{"formula": "gaseous Pt(CO)2(thf)", "case": "name: dicarbonyl(tetrahydrofuran)platinum", "xc": "PBE0-D3(BJ)//ωB97X-D3(BJ)", "remark": "not checked against measurements", "ionisation energy (vertical) [eV]": 8.39, "AIE [eV]": 7.37, "EA (vertical) [eV]": 0.36, "EA (adiabatic, anion made up of loosely associated fragments) [eV]": 1.10, "VDE of the anionic complex of weakly interacting fragments [eV]": 1.40}
{"formula": "gaseous TePh2", "case": "name: diphenyltellurium", "xc": "ωB97M-V//ωB97X-D3(BJ)", "remark": "not checked against measurements", "ionisation energy (vertical) [eV]": 7.43, "AIE [eV]": 7.33}
{"formula": "gaseous PCl2(hmds)", "case": "name: (bis(trimethylsilyl)amino)dichlorophosphine", "xc": "ωB97M-V//ωB97X-D3(BJ)", "remark": "not checked against measurements", "ionisation energy (vertical) [eV]": 9.10, "AIE [eV]": 8.21, "electron affinity (adiabatic) [eV]": 1.10, "VDE of the anion [eV]": 3.38}
{"formula": "gaseous Ru(CO)3(PH3)", "case": "name: tricarbonyl(phosphine)ruthenium", "xc": "CCSD(T)//ωB97X-D3(BJ)", "remark": "not checked against measurements", "ionisation energy (vertical) [eV]": 7.89, "AIE [eV]": 7.01, "EA (vertical) [eV]": 0.83, "electron affinity (adiabatic) [eV]": 1.38, "VDE of the anion [eV]": 2.39}
{"formula": "gaseous Co(CO)2(NO)(NMe3)", "case": "name: dicarbonyl(nitrosyl)(trimethylamine)cobalt", "xc": "ωB97M-V//ωB97X-D3(BJ)", "remark": "not checked against measurements; spin-contaminated", "ionisation energy (vertical) [eV]": 7.12, "AIE [eV]": 6.53, "EA (adiabatic, anion made up of loosely associated fragments) [eV]": 0.50, "VDE of the anionic complex of weakly interacting fragments [eV]": 1.57}
{"formula": "gaseous Ti(NCO)(NMe2)3", "case": "name: tris(dimethylamido)(isocyanato)titanium", "xc": "r2SCAN-D4//ωB97X-D3(BJ)", "remark": "not checked against measurements", "ionisation energy (vertical) [eV]": 7.67, "AIE [eV]": 7.07, "electron affinity (adiabatic) [eV]": 0.54, "VDE of the anion [eV]": 1.09}
{"formula": "gaseous SiCl(OMe)3", "case": "name: chlorotrimethoxysilane", "xc": "CCSD(T)//ωB97X-D3(BJ)", "remark": "not checked against measurements", "ionisation energy (vertical) [eV]": 11.08, "AIE [eV]": 10.14}
{"formula": "gaseous TeMe(NHtBu)", "case": "name: (tert-butylamido)(methyl)tellurium", "xc": "r2SCAN-D4//ωB97X-D3(BJ)", "remark": "not checked against measurements", "ionisation energy (vertical) [eV]": 7.55, "electron affinity (adiabatic) [eV]": 0.31, "VDE of the anion [eV]": 1.32}
{"formula": "gaseous Co(CO)2(NO)(PMe3)", "case": "name: dicarbonyl(nitrosyl)(trimethylphosphine)cobalt", "xc": "ωB97M-V//ωB97X-D3(BJ)", "remark": "not checked against measurements; spin-contaminated", "ionisation energy (vertical) [eV]": 7.26, "AIE [eV]": 6.72, "electron affinity (adiabatic) [eV]": 0.50, "VDE of the anion [eV]": 1.20}
{"formula": "gaseous TiCl4(NCMe)", "case": "name: (acetonitrile)tetrachlorotitanium", "xc": "CCSD(T)//ωB97X-D3(BJ)", "remark": "not checked against measurements", "ionisation energy (vertical) [eV]": 10.59, "AIE [eV]": 9.59}
{"formula": "gaseous Si(GeH3)(NMe2)3", "case": "name: tris(dimethylamino)(germyl)silane", "xc": "PBE0-D3(BJ)//ωB97X-D3(BJ)", "remark": "not checked against measurements", "ionisation energy (vertical) [eV]": 7.38, "AIE [eV]": 7.18}
{"formula": "gaseous BMe2(acac)", "case": "name: (acetylacetonato)dimethylborane", "xc": "PBE0-D3(BJ)//ωB97X-D3(BJ)", "remark": "not checked against measurements", "ionisation energy (vertical) [eV]": 8.45, "AIE [eV]": 7.87, "EA (vertical) [eV]": 0.27, "electron affinity (adiabatic) [eV]": 0.63, "VDE of the anion [eV]": 0.89}
{"formula": "gaseous SeCl(NHtBu)", "case": "name: (tert-butylamido)chloroselenium", "xc": "CCSD(T)//ωB97X-D3(BJ)", "remark": "not checked against measurements", "ionisation energy (vertical) [eV]": 8.69, "EA (adiabatic, anion made up of loosely associated fragments) [eV]": 1.86, "VDE of the anionic complex of weakly interacting fragments [eV]": 3.91}
{"formula": "gaseous TeMe(NEt2)", "case": "name: (diethylamido)(methyl)tellurium", "xc": "B2GP-PLYP-D3(BJ)//ωB97X-D3(BJ)", "remark": "not checked against measurements", "ionisation energy (vertical) [eV]": 7.65, "EA (adiabatic, anion made up of loosely associated fragments) [eV]": 0.28, "VDE of the anionic complex of weakly interacting fragments [eV]": 2.00}
{"formula": "gaseous YCl2(OtBu)", "case": "name: (tert-butoxo)dichloroyttrium", "xc": "B2GP-PLYP-D3(BJ)//ωB97X-D3(BJ)", "remark": "not checked against measurements", "ionisation energy (vertical) [eV]": 10.26, "AIE [eV]": 9.39, "EA (vertical) [eV]": 0.93, "electron affinity (adiabatic) [eV]": 1.08, "VDE of the anion [eV]": 1.30}
{"formula": "gaseous VCl3(NHtBu)", "case": "name: (tert-butylamido)trichlorovanadium", "xc": "r2SCAN-D4//ωB97X-D3(BJ)", "remark": "not checked against measurements; the double hybrid and the other functionals disagree", "ionisation energy (vertical) [eV]": 8.05}